Computed values

At the r²SCAN+rVV10 level, ThSn$_{2}$(130) surface in Cmcm shows a surface energy of 1.17 J/m2.